According to HSE06, BaCaSbH [P6_3mc] has an average volume per atom of 32.8 Å3/atom.